Computed values

Formula, Space group, Case, Functional, Result, experimental value
TiCuB, No. 164, -, hybrid DFT (HSE06), calculated energy gap 0.0 eV, -
BaSr₂Ti₃O₉, No. 164, -, hybrid DFT (HSE06), calculated minimum direct band gap 3.514 eV, -
WSe₃, No. 221, -, hybrid DFT (HSE06), calculated energy gap 0.0 eV, -
Ti₃GeO, No. 221, -, DFT (PBEsol), lowest Γ-point phonon frequency excluding acoustic modes (imaginary reported as negative) 119.9 cm-1, -
BaCaSc4O8, F-43m, -, SevenNet-0 (machine-learned potential), polycrystalline shear modulus in the Voigt-Reuss-Hill approximation 32.02 GPa; VRH-averaged elastic modulus E 88.41 GPa; stiffness matrix element C11 146.4 GPa; stiffness matrix element C12 111.7 GPa; stiffness matrix element C44 48.27 GPa; Poisson's ratio (Voigt–Reuss–Hill average) 0.381, -
Sn₂VReS₈, No. 44, -, HSE06+D3(BJ), ΔEf -0.5 eV atom⁻¹, -
NbWMo4, Cmmm, -, SevenNet-0 (machine-learned potential), polycrystalline shear modulus in the Voigt-Reuss-Hill approximation 25.85 GPa; VRH-averaged elastic modulus E 74.95 GPa; Poisson's ratio (Voigt–Reuss–Hill average) 0.450; longitudinal wave speed cL in a polycrystal 5.049 km/s; aggregate shear-wave velocity VS 1.522 km/s; θD from elastic constants 203.3 K, -
Au₂MgSiS₃Se, No. 8, -, DFT (PBEsol), bulk elastic modulus 54 GPa, -
Lu4Co2NiZn, R-3m, on the lattice of Sc4Co2NiZn, HSE03, electronic density of states near the Fermi level (within about 0.2 eV) 0.560 states/eV per atom, -
HfWSnS₆, No. 8, -, rev-vdW-DF2, volume 21 Å^3/atom, -
CsNaZnS₂, No. 15, -3% uniaxial deformation along [100], DFT (r2SCAN), conduction-band effective mass 0.28 m0, -
Zr₃TaSe₈, No. 12, -, rev-vdW-DF2, calculated energy gap 0.0 eV, -
WIr₄, No. 87, -, hybrid DFT (HSE06), electronic density of states near the Fermi level (within about 0.2 eV) 0.627 states/eV per atom, -
Co₆SiGe₃, No. 8, "[001] axis strained by -3.6%, remaining dimensions unchanged", DFT (r2SCAN), mean nearest-neighbour distance 2.252 angstrom; distance from silicon to the closest atom in its first coordination shell 2.202 angstrom; largest Si–ligand distance in the first coordination shell 2.462 angstrom, -
Ga₂O₃, No. 62, +2.25% uniaxial deformation along [100], r²SCAN+D3(BJ), conduction-band effective mass 0.26 m0, "Ga2O3 (β, C2/m): electron mass = 0.28 m_e (isotropic average, n-type, optical Hall effect)"
Ta₃Ge, No. 82, keeping the Ta₃Si lattice, DFT (PBEsol), stiffness matrix element C33 391.6 GPa; stiffness matrix element C44 76.20 GPa; Poisson's ratio (Voigt–Reuss–Hill average) 0.339; longitudinal wave speed cL in a polycrystal 4.759 km/s; aggregate shear-wave velocity VS 2.350 km/s; θD from elastic constants 308.1 K, -